First-principles data

formula	functional	remark	result
InAs/AlAsSb (Sb fraction 0.875) on InAs(001)	HSE06+SOC	-	conduction band lineup (AlAs0.125Sb0.875 measured from InAs) 1.354 eV; valence band lineup (InAs measured from AlAs0.125Sb0.875) -0.157 eV; theoretical band gap Eg of InAs 0.300 eV; theoretical band gap Eg of AlAs0.125Sb0.875 1.497 eV
orthorhombic Ba2PdF6(100) on tetragonal SnF4(001)	r2SCAN+rVV10 with HSE06 band edges	-	valence band lineup (Ba2PdF6 measured from SnF4) 4.33 eV; conduction band lineup (Ba2PdF6 measured from SnF4) 2.81 eV
Re(0001)/TeO2(101) (paratellurite structure)	r2SCAN+rVV10 with HSE06 band edges	-	Ec − EF at the interface 1.86 eV
rhombohedral NiS(11-20)/tetragonal Ni3P(110) interface	r2SCAN+rVV10	-	W_sep 1.94 J/m^2; closest atomic contact across the interface 2.11 Å; work function difference (NiS minus Ni3P) 0.73 eV
tetragonal Ti5Si4(001)/MoSi2-type TaNi2(001) interface	r2SCAN+rVV10	-	W_sep 4.18 J/m^2; closest atomic contact across the interface 2.15 Å; work function difference (Ti5Si4 minus TaNi2) -0.79 eV
LaRu2/GaAs(001) Schottky contact	r2SCAN with HSE06 band edges	this method failed its lab check	Ec − EF at the interface 0.50 eV; EF − Ev at the interface 0.73 eV
Mg(0001)/Sc2O3(110) (bixbyite structure)	r2SCAN+rVV10	this method failed a lab check: a work of adhesion's change between two substrates	W_sep 0.84 J/m^2; work of adhesion Wad (at most 2γ_metal) 0.84 J/m^2; Young–Dupré contact angle 75 deg
Fm-3m La(111) on R-3m AgScO2(01-12)	r2SCAN+rVV10 with HSE06 band edges	this method failed a lab check: a barrier's change between two metals on one substrate	Ec − EF at the interface 0.71 eV; EF − Ev at the interface 2.81 eV